Calculated properties

With r²SCAN shifted to the HSE06 gap + spin-orbit coupling, we obtain for Ba₂Bi₂Ge (space group P2₁/c) a n(0) of 3.90, a high-frequency dielectric constant ε∞ of 15.2, a 589 nm refractive index of 3.36, a Δn (long-wavelength limit) of 0.579, a birefringence value (Δn) at λ = 589 nm of 0.237 and a direct optical absorption onset E_onset at 1 μm⁻¹ of 0.71 eV.
With r²SCAN+U shifted to the HSE06 gap, we obtain for BaCr₉Ga₃O₁₉ (space group P6₃mc) a n(0) of 2.10, a high-frequency dielectric constant ε∞ of 4.43, a 589 nm refractive index of 2.16, a Δn (long-wavelength limit) of 0.044, a birefringence value (Δn) at λ = 589 nm of 0.047 and a νd of 29.
With r²SCAN+rVV10 shifted to the HSE06 gap, we obtain for ordered Cs₀.₅Rb₀.₅SbSe₂ (space group C2) a n(0) of 2.44, a high-frequency dielectric constant ε∞ of 5.94, a 589 nm refractive index of 2.78, a Δn (long-wavelength limit) of 0.710, a birefringence value (Δn) at λ = 589 nm of 1.119 and a direct optical absorption onset E_onset at 1 μm⁻¹ of 2.26 eV.
Calculations on Ca4CdO5 (space group C2/m) with r²SCAN shifted to the HSE06 gap yield a n(0) of 1.90, a high-frequency dielectric constant ε∞ of 3.59, a 589 nm refractive index of 1.93, a Δn (long-wavelength limit) of 0.003, a birefringence value (Δn) at λ = 589 nm of 0.003 and a νd of 35.